compound  symmetry  case  functional  remark  top zone-centre optical mode [1/cm]
tetragonal SrSnSSe  P4/mmm  lattice fixed to that of SrPbSSe  DFT-PBEsol  without LO-TO splitting  200
Ti2Ir  I4/mcm  on the lattice of Zr2Ir  DFT-HSE06  without LO-TO splitting  238
In4GaP2Sb3  R3m  +1% biaxial strain in the (0001) plane  SevenNet-l3i5+D3(BJ) (machine-learned potential)  without LO-TO splitting  355
orthorhombic YZn3Ru2  Cmmm  lattice fixed to that of YZn3Co2  DFT-HSE06  without LO-TO splitting  291
cubic LaInF6  Fm-3m  (001) in-plane biaxial strain of +2%  r2SCAN+D4  without LO-TO splitting  564
monoclinic CdN6  C2  -2.4% axial strain in the [100] direction  DFT-r2SCAN  without LO-TO splitting  2189
cubic BaLa2O4  Fd-3m  -  DFT-HSE06  without LO-TO splitting  495
tetragonal SrMgAsBr  P4/nmm  -  optB88-vdW  without LO-TO splitting  279
cubic MoAu2  Fd-3m  -  PET-OMat-S (machine-learned potential)  without LO-TO splitting  272
Cs2Co4Se3S  Amm2  -  DFT-r2SCAN  doubtful; without LO-TO splitting  308
Sr2FeO2F2  I4/mmm  -1.2% uniaxial strain along [110]  DFT-PBEsol  without LO-TO splitting  504
NbVRe2  Fm-3m  -  MACE-MPA-0 (machine-learned potential)  without LO-TO splitting  247
rhombohedral Nb2AlC  R3m  -  SevenNet-0 (machine-learned potential)  without LO-TO splitting  605
MoMn2Al  Fm-3m  -3% biaxial strain in the (001) plane  DFT-r2SCAN  doubtful; without LO-TO splitting  329
tetragonal ScCoSi  P4/nmm  lattice fixed to that of LuCoSi  DFT-r2SCAN  without LO-TO splitting  361
monoclinic AlPO4  P2_1  under biaxial strain of +2.4% in the (001) plane, other dimensions fixed  DFT-PBEsol  without LO-TO splitting  1242
rhombohedral Al2Cu3Ge  R-3m  -  DFT-PBEsol  without LO-TO splitting  341
tetragonal BaPt2Zn2  I4/mmm  at 2 gigapascals  DFT-r2SCAN  without LO-TO splitting  176
cubic TaIrSi  F-43m  -3% axial strain in the [111] direction  DFT-PBEsol  without LO-TO splitting  314
CsInTe2  C2  -  DFT-r2SCAN  without LO-TO splitting  198
rhombohedral SrGeS2  R-3m  -  vdW-DF2  without LO-TO splitting  240
EuMn2Bi2  P-3m1  -  PET-OMat-S (machine-learned potential)  not the ground state; without LO-TO splitting  166
CsRb2VO4  I-42m  at 2.5 GPa  DFT-PBEsol  without LO-TO splitting  826
rhombohedral Al4TeSeS2  R3m  -  rev-vdW-DF2  without LO-TO splitting  456
tetragonal Sr2GaNbO6  I4/m  -  PET-OMAD-S (machine-learned potential)  without LO-TO splitting  809
VGaO3  R-3  on the lattice of VAlO3  DFT-PBEsol  without LO-TO splitting  737
tetragonal SrMg2H6  P4/mmm  -  DFT-PBEsol  without LO-TO splitting  1739
rhombohedral LuScB2O6  R-3  -  PET-OMat-S (machine-learned potential)  without LO-TO splitting  1200
cubic MgScCu2  Fm-3m  (111) in-plane biaxial strain of -2%  DFT-PBEsol  without LO-TO splitting  296
YSc3In2N6  P2/m  -  DFT-PBEsol  without LO-TO splitting  609
orthorhombic Ca2SnO4  Pbam  under biaxial strain of +3% in the (001) plane, other dimensions fixed  rigid-ion Morse (force field)  without LO-TO splitting  681
InGa2SbAs4  Pmm2  on the lattice of InGa2AlAs4  DFT-PBEsol  without LO-TO splitting  281